DFT results

We ran r2SCAN ΔSCF on r2SCAN+rVV10 geometries on an N atom (bonded to 2 C and Si, and to Zn of the surface) of intact adsorbed SiMe2(NMe2)2 on a-InGaZnO4 (6.9 OH/nm²) (surface coverage 0.86 nm⁻²) (remark: its lab check passed, but had no case like this; one small patch, and a learned potential made the glass; the surface is metastable, as it has a lower form; a bond of the surface opens) and found that its N 1s binding energy (referenced to the vacuum level of the adsorbate-free surface, calibrated to one measured line) is 404.03 eV.
When the Ru–Lu pair (neutral atoms, isolated) (lowest electronic state found, relative to the separated-atom limit) is calculated with scalar-relativistic CCSD(T) (remark: not checked against measurements; less sure, as one determinant describes the pair poorly), the E_int at R = 1.5 Å is 12.17 eV, the E_int at R = 1.6 Å is 5.267 eV and the E_int at R = 1.8 Å is -0.945 eV.
When a C atom (bonded to 3 H and C; one of 4 alike) of intact adsorbed Si(OEt)4 on amorphous HfO2 with 6.7 OH per nm² (coverage 0.84 per nm²) is calculated with PBEsol ΔSCF on r2SCAN+rVV10 geometries (remark: not checked against measurements; one small patch, and a learned potential made the glass; a bond of the surface opens), the core-level C 1s binding-energy shift (relative to C bonded to 3 H and C in gaseous Si(OEt)4) is -0.81 eV.
When the aqueous cleavage of the Ti-N bond of Ti(OOH)(OH)2-NHTi(OH)3 (a cluster model of titanium nitride in peroxide) by F⁻ (pathway with the entering group first bound to the metal, at 1 M etchant with 3 more explicit waters) is calculated with r2SCAN-D4/SMD//B3LYP-D4 (remark: this method missed its lab check; includes the metal's uptake of water; the metal may hold too few waters; forms with a further bridge, which can be much lower, were left out), the G_rel of the reactant complex (RC) at 25 °C, with the infinitely separated reactants set to zero is 9.9 kJ mol⁻¹, the G(TS1) − G(separated reactants) for Ti–F formation at 25 °C is 27.8 kJ mol⁻¹, the Gibbs free energy of the intermediate (bond intact, new non-water ligand on the metal) relative to the separated reactants at 25 °C is -19.6 kJ mol⁻¹, the G_rel(TS2) at 25 °C (Ti–N bond rupture, isolated reactants = 0) is 0.5 kJ mol⁻¹ and the product-complex free energy at 25 °C, referenced to the free reactants is -58.8 kJ mol⁻¹.
When V_{Si}-O_{i} in β-N4Si3 (charge -3, spin 1/2, about Cs symmetry, nucleus: N with 1 O at 1.33 Å and 2 Si at 1.75 Å, 1.33 Å from the atom with the most spin) is calculated with DFT-HSE06, the ¹⁴N isotropic hyperfine coupling constant is 22.4 MHz, the nitrogen-14 anisotropic hyperfine parameter (A∥ − a)/2 is 14.7 MHz, the C_Q(¹⁴N) is 4.09 MHz, the EFG asymmetry (V_xx − V_yy)/V_zz is 0.15, the ∫(ρ↑ − ρ↓) dV over the atom's Voronoi cell is 0.275 electrons and the s-projected spin magnetization within the atom's PAW sphere is 0.010 electrons.
We ran RPBE ΔSCF on r2SCAN+rVV10 geometries on an S atom (bonded to 2 H, and to Ir of the surface) of intact adsorbed H2S on p(2×2)-O/Ir(111) (0.25 ML, fcc hollow) (surface coverage 0.98 nm⁻²) (remark: not checked against measurements) and found that its work-function-corrected S 2p3/2 binding energy shift vs. S with 2 bonded H neighbours in H2S vapour (Φ of the adsorbate-free surface added) is -0.89 eV.
We ran r2SCAN-D4//ωB97X-D3(BJ) on dissociative attachment of an electron to the isolated 1:1 pyridine adduct of InCl3 to give the InCl3⁻ anion and free pyridine (py: pyridine) (remark: not checked against measurements) and found that its 0 K thermochemical threshold energy is -1.11 eV.
We ran LAK on r2SCAN geometries on a Zn atom (bonded to 4 O; 3.51 Å from the defect) at an O vacancy (charge +2; the missing O was bonded to 2 In and 2 Zn; nearest metals In at 2.2 Å, Zn at 2.5 Å, Zn at 2.5 Å, In at 2.7 Å and In at 3.2 Å) in amorphous indium zinc oxide with an atomic In:Zn ratio of 1:3 (remark: such values missed their lab check; a learned potential made the glass) and found that its ⁶⁷Zn quadrupole coupling C_Q (eQV_zz/h) is 21.1 MHz.